First-principles data

- a-InGaO (In:Ga = 3:1), O atom (bonded to 3 In and 1 Ga at 1.82 to 2.34 Å), defect-free, melt-quenched sample 3: LAK on r2SCAN geometries (remark: such values missed their lab check; a learned potential made the glass) ¹⁷O QCC (C_Q) -1.68 MHz
- amorphous-like RuO2 layer on Ru(0001) with 3.8 surface OH per nm² (modelling Ru's native oxide), reaction O-H* + Ru(tmm)(CO)3 → O-Ru(CO)3(tmm·H)* (Ru(tmm)(CO)3 = tricarbonyl(trimethylenemethane)ruthenium) at a full inhibitor layer of (dimethylamino)trimethylsilane (bound by SiMe3(NMe2) + H* → SiC3H9* + C2H7N; 2.5 per nm²), less one molecule per cell,, lateral cell area 1.57 nm², under 10 Pa of gas: transition-state theory on rev-vdW-DF2//r2SCAN+rVV10 (remark: not checked against measurements; its electronic state is in doubt; one patch of a glass that a learned potential made; other bonds change too; with estimated vibrations) common logarithm of the forward reaction rate coefficient (per second, from the adsorbed state) at 250 °C 2.2
- aqueous [Co(H2O)6]²⁺, octahedral, quartet: ωB97M-V/SMD//B3LYP-D4 with no outer waters partial charge on Co from IAO population analysis 1.44 e, IAO charge per coordinated H2O (avg.) 0.09 e, q_IAO(most positive H) 0.436 e, Co spin population 2.80
- RuAl in Pm-3m, Mo randomly substituted for Al, 2.8 defects per 100 lattice sites, i.e. 6% of the Al sublattice, static lattice, directionally averaged: PBEsol + Kubo-Greenwood (remark: not checked against measurements) electrical resistivity in the T → 0 limit 14.9 μΩ cm, residual resistivity per unit defect concentration 5.3 μΩ cm per % of sites
- Y3Tl5 in Cmcm, r2SCAN structure, axes b < a < c: LAK product of bulk resistivity and electron mean free path for current along a, with constant mean free path 23.0 ×10⁻¹⁶ Ω m², ρ₀λ product along b (constant mean free path approximation) 25.0 ×10⁻¹⁶ Ω m², (ρ₀λ)_c, constant mean free path 22.7 ×10⁻¹⁶ Ω m², resistivity times electron mean free path (same λ for all states, from the directional mean of the conductivity) 23.5 ×10⁻¹⁶ Ω m²
- F_i in a-In-Ga-O (In:Ga = 1:1), net charge -1, twofold-coordinated fluoride, Ga–F = 1.82 Å, In–F = 2.42 Å: r2SCAN (remark: a learned potential made the glass) wavenumber of the highest harmonic normal mode of the defect in a frozen host 496 cm^-1, Bader charge of that F -0.78 e
- Ag(001)/P4mm-BaTiO3(001)/Ag(001) junction in short circuit, 16 cation planes thick, ending in TiO2 below and BaO above, fcc Ag strained to fit the film, abrupt single-domain model, polarized toward the top interface, planes counted from the interface that the polarization points away from: r2SCAN+rVV10 (remark: not checked against measurements) LDOS at E_F (cation plane 13) 0.066 per eV per cation, LDOS at E_F (cation plane 14) 0.00087 per eV per cation, LDOS at E_F (cation plane 15) 0.053 per eV per cation, LDOS at E_F (cation plane 16) 0.018 per eV per cation
- Ar–Se pair (neutral atoms, isolated), lowest state found, E(AB) − E(A) − E(B): scalar-relativistic LDA (remark: not checked against measurements) V(r = 3 Å) -0.062 eV, V(r = 3.25 Å) -0.076 eV
- aqueous [WO3(H3SiO4)]⁻ ion, tetrahedral, singlet, ligand bound by 1 O, protonated at O ×3; ligand, in any protonation state: silicate: B3LYP-D4/C-PCM with no outer waters W–O bond distance to the ligand 1.906 Å, W–oxo bond length 1.762 Å
- gaseous InMe(NiPr2)⁺, singlet, cation of: (diisopropylamido)(methyl)indium: ωB97X-D3(BJ) Hirshfeld atomic charge of In 0.78 e, Hirshfeld partial charge on the methyl (Me) ligand 0.02 e, Hirshfeld charge on the diisopropylamido ligand 0.20 e
- gas-phase dissociative ionization e⁻ + Rh(acac)2 → Rh(acac)⁺ + acac + 2 e⁻, acac: acetylacetonato: PBE0-D3(BJ)//ωB97X-D3(BJ) (remark: not checked against measurements) thermodynamic energy threshold E_thr at 0 K 10.85 eV
- single Co adatom on Ta(110) covered by one pseudomorphic Mo layer: PBEsol (remark: the same calculation in r2SCAN+rVV10 missed its lab check on metal adatoms; the added element's arrangement is assumed) adatom binding energy relative to the free atom (negative = bound) -4.950 eV
- C3H6NO2⁻ binding to [Ru(H2O)6]³⁺ in water to give [Ru(C3H6NO2)(H2O)4]²⁺ with release of 2 H2O, ligand, in any protonation state: β-alaninate: ωB97M-V/SMD//B3LYP-D4 with no outer waters (remark: this method missed its lab check; the method's mean absolute error on like measurements is 8.1 log units) log₁₀ K_bind (25 °C) 29.3, Δ_rG° at 25 °C -167.0 kJ mol⁻¹
- rutile SnO2, P incorporated on the O sublattice, ground-state configuration in each charge state: r2SCAN (remark: the same atoms are lower as another defect; a doubtful state; not checked against measurements) lowest of the three principal elastic dipole components, charge +3, Fermi level pinned to the VBM (positive = lattice dilation) 30.7 eV, middle eigenvalue of the elastic dipole tensor, charge state +3, E_F at the valence band maximum (positive for lattice expansion) 31.9 eV, largest principal value of the elastic dipole tensor in charge state +3 with the Fermi level at the VBM (positive for lattice expansion) 33.8 eV
- W adatom on freestanding monolayer 2H-WS2 under 2% biaxial tensile strain: dielectric-dependent range-separated hybrid r2SCAN (remark: the same atoms are lower as another defect; such values missed their lab check) E(1+/0) - E_VBM 0.72 eV, E_CBM - E(1+/0) 1.70 eV, CTL (+1/0) w.r.t. vacuum -5.60 eV, E(0/1−) - E_VBM 2.08 eV, E_CBM - E(0/1−) 0.34 eV, CTL (0/-1) w.r.t. vacuum -4.24 eV
- Si–H oxidation reaction of SiHF2-H with the HO2⁻ ion in aqueous solution, reactants plus 3 explicit H2O, etchant conc. 1 M, multistep oxidative route: ωB97M-V/SMD//B3LYP-D4 (remark: this method missed its lab check) ΔG of the reactant complex vs. separated reactants (25 °C) 20.2 kJ mol⁻¹, free-energy difference at 25 °C (first intermediate, an adduct, minus separated reactants) -55.3 kJ mol⁻¹, second-intermediate free energy referenced to the free reactants (adduct, 25 °C) 9.7 kJ mol⁻¹, Gibbs energy of the third transition state relative to the separated reactants (Si-O forms and Si-O breaks, 25 °C) 24.6 kJ/mol, Gibbs free energy of the third intermediate (adduct) relative to the separated reactants at 25 °C 2.4 kJ mol⁻¹, G(TS4) − G(separated reactants) at 25 °C (TS4 involving 4 H transfers) 21.4 kJ mol⁻¹
- the reaction Sc(CH3)Cl2* + H* → ScCl2* + CH4* on Al/Sc-terminated Al3Sc(111): rev-vdW-DF2 (remark: this method missed its lab check; the saddle is only one stage's, and another may be higher; DFT didn't follow the whole path) activation barrier with respect to the separately adsorbed reactants 0.78 eV
- gaseous Nb(OEt)4, name: tetraethoxoniobium: ωB97M-V//ωB97X-D3(BJ) weight of Nb-centered 4d orbitals in the vertical-ionization hole orbital 69 %, weight of O-centered 2p orbitals in the vertical-ionization hole orbital 14 %, weight of Nb-centered 5s orbitals in the vertical-ionization hole orbital 10 %, hole-orbital RMS radius (vertical ionisation) 1.5 Å
- Rh on Ti's site in amorphous TiN, mean over sites: r2SCAN (remark: not checked against measurements; a learned potential made the glass; sites were chosen for an easy hop of the host's atom) defect-pair binding energy with a neighbouring V_Ti (positive: attractive, negative: repulsive) -0.30 eV, jump barrier into an adjacent titanium vacancy 0.62 eV, activation energy of the vacancy hop relative to that of Ti itself (difference in barriers minus vacancy binding) -0.55 eV
- Ce-substituted HfO2 (monoclinic, P21/c) with a Ce cation fraction of 6.25%, film constrained in plane to the (111) net of the polar phase, biaxially strained by -2%, own lowest-energy orientation, alloy modeled by one Hf30Ce2O64 SQS: r2SCAN+rVV10 (remark: the monoclinic phase is strongly distorted) effective coordination number of Ce 6.5, mean bond distance of Ce to its bonded neighbours 2.246 Å, effective coordination number of Hf 6.4, mean bond distance of Hf to its bonded neighbours 2.111 Å, effective coordination number of O 3.2, mean bond distance of O to its bonded neighbours 2.121 Å
- substitutional Nb on the Ta site in amorphous Ta2N, sample mean, one value per site: PBEsol on r2SCAN geometries (remark: not checked against measurements; a learned potential made the glass) E_f of the substitutional defect relative to bulk Nb and bulk Ta -0.09 eV
- clean GaAs (110) facet, reaction As2(g) → As2* (adsorption of a growth species), surface supercell of 1.35 nm²: HSE06-D3(BJ)//r2SCAN+rVV10 (remark: not checked against measurements) E_ads (negative for exothermic adsorption) -1.59 eV
- gas-phase dissociative ionization e⁻ + InCl(OtBu) → In(OtBu)⁺ + Cl + 2 e⁻: B2GP-PLYP-D3(BJ)//ωB97X-D3(BJ) (remark: not checked against measurements) thermodynamic energy threshold E_thr at 0 K 10.20 eV
- one Ni atom on free-standing pristine monolayer h-BN: RPBE on r2SCAN+rVV10 geometries (remark: the same calculation in r2SCAN+rVV10 missed its lab check) binding energy at the global-minimum site with respect to the free atom, positive if bound 0.43 eV, saddle-point energy for permeation relative to the free atom 4.52 eV
- Pca2₁ Hf0.5Zr0.5O2 with 12.5% Nd on cation sites, compensated by vacancies on 3.12% of O sites, stress-free, single Hf14Zr14Nd4O62 special quasirandom structure, collective polarization reversal through the Pbcm intermediate with oxygen crossing the cation planes: PBEsol (remark: the same calculation in r2SCAN+rVV10 missed its lab check; real films switch at far lower fields) E_c (intrinsic, max. path slope, forward) 19.4 MV/cm, homogeneous-switching coercive field from the path's steepest slope, backward 29.0 MV/cm
- S substituting for Al at the coincidence interface of Al-terminated θ-CuAl2(001) with O-terminated α-quartz SiO2(0001), lowest-energy site, one solute atom per 1.08 nm², 3:5 surface unit cell match, twist angle 15°, SiO2 strain 3.5% and -0.4%: r2SCAN (remark: an idealized interface, with no sites tried inside the SiO2; the partner has distorted) shortest S-Al distance from the solute 2.19 Å, shortest S-Cu distance from the solute 2.49 Å, shortest S-O distance from the solute 3.01 Å, Bader charge on the S solute atom -1.43 e, sulfur solute atomic volume from Voronoi analysis 19.8 Å³
- bare (110) face of tungsten, reaction MoOF4 → MoF4* + O*, lateral cell area 1.13 nm², under 10 Pa of gas: transition-state theory on rev-vdW-DF2//r2SCAN+rVV10 (remark: this method missed its lab check on sticking probabilities; a higher saddle may lie on the way) log10 of the reactive sticking coefficient at 250 °C 0.0
- orthorhombic Pca2_1 HfO2 with La and Sc on 6.25% and 6.25% of the cation sites and compensating V_O on 3.12% of the O sites, zero external stress, random alloy modelled by one Hf28La2Sc2O62 SQS: r2SCAN+rVV10 volume/cation 33.66 Å³, mean polar shift of the anions from ideal fluorite positions 0.267 Å
- gas-phase addition reaction of WOCl4 with BCl3 giving W(BCl2O)Cl5: transition-state theory with Eckart tunneling on r2SCAN-D4//ωB97X-D3(BJ) (remark: not checked against measurements; may be far slower at low pressure) log10(k_∞/cm³ molecule⁻¹ s⁻¹) at 100 °C -21.8, log10(k_∞/cm³ molecule⁻¹ s⁻¹) at 200 °C -20.3, log10(k_∞/cm³ molecule⁻¹ s⁻¹) at 300 °C -19.4, log10(k_∞/cm³ molecule⁻¹ s⁻¹) at 400 °C -18.7
- gas-phase ion-pair formation e⁻ + BCl(OMe) → B(OMe)⁺ + Cl⁻ + e⁻: PBE0-D3(BJ)//ωB97X-D3(BJ) (remark: not checked against measurements) thermodynamic energy threshold E_thr at 0 K 8.71 eV
- the product complex of the gas-phase abstraction MoO2Br2 + CH3 → MoO2Br + CH3Br, doublet: ωB97X-D3(BJ) Mo-Br bond length (bond that breaks during the reaction) 2.57 Å, Mo-Br MBO (bond broken on reaction) 0.52, carbon–bromine distance for the bond that the reaction forms 1.94 Å, Mayer bond order (MBO) of the C–Br bond created during the reaction 0.95
- alpha-quartz SiO2, Hf incorporated on the Si sublattice: DD-RSH-CAM (remark: spin-orbit coupling matters here, and is left out; less sure for a partly filled d or f shell; a charge may not be stable; the carriers may be the host's own; the host's gap may be too wide) E(2+/1+) - E_VBM 1.78 eV, E_CBM - E(2+/1+) 9.14 eV